Calculated properties

We ran r2SCAN+D3(BJ) on neutral interstitial Li (Li_i) in S4 V1 W1 (P-6m2) (24-atom simulation cell) (remark: doubtful: the cells may differ in a second way, such as a distortion that only some of them made, so their differences needn't come from the stated change) and found that its electronic density of states near the Fermi level (within about 0.4 eV) is 0.185 states/eV per atom. When Al2 I1 La2 (P63/mmc) is calculated with r²SCAN, the electronic density of states near the Fermi level (within about 0.4 eV) is 0.425 states/eV per atom. We ran PBE+rVV10L on a neutral Os vacancy in OsPt4 (R-3m) (35-atom cell) and found that its electronic density of states near the Fermi level (within about 0.4 eV) is 1.158 states/eV per atom. We ran TPSS on NbZrCN (P4/mmm) and found that its electronic density of states near the Fermi level (within about 0.4 eV) is 0.359 states/eV per atom. When Ge3 La1 Rh1 (Fmm2) (with +1.2% equibiaxial strain parallel to (110) in the ordered crystal's frame) is calculated with PBEsol, the electronic density of states near the Fermi level (within about 0.4 eV) is 0.335 states/eV per atom. When HfZrN2 (P4/mmm) (under -0.8% of biaxial strain in the (001) plane) is calculated with revPBE, the electronic density of states near the Fermi level (within about 0.4 eV) is 0.290 states/eV per atom. We ran r²SCAN on Al at the Sn position (AlSn) in Ag2 In1 Sn1 (P4/mmm) (x_Al = 25%) and found that its electronic density of states near the Fermi level (within about 0.4 eV) is 0.325 states/eV per atom. When Co at the Pd position (CoPd) in cubic PdSe2 (x_Co = 25%) is calculated with revPBE, the electronic density of states near the Fermi level (within about 0.4 eV) is 0.620 states/eV per atom. When C1 Ge1 Si2 (P-4m2) is calculated with PBE, the electronic density of states near the Fermi level (within about 0.4 eV) is 0.202 states/eV per atom. We ran PBEsol on a neutral Sn self-interstitial (Sn_i) in ordered Ge0.75Sn0.25 (P-4m2) (32-atom simulation cell) (remark: doubtful: a label or description may not fit the structure that was computed) and found that its electronic density of states near the Fermi level (within about 0.4 eV) is 0.124 states/eV per atom. We ran PBEsol on Fe1 O6 Sr2 Ti1 (P4/mmm) and found that its electronic density of states near the Fermi level (within about 0.4 eV) is 0.171 states/eV per atom, its spin polarization near EF is -51.53 % and its highest spin magnetic moment among all atomic sites is 2.523 μ_B. We ran r²SCAN on a NiAs-type NiTe(11-20) slab (P63/mmc) (slab thickness = 4.0 Å) (remark: doubtful) and found that its electronic density of states near the Fermi level (within about 0.4 eV) is 1.025 states/eV per atom.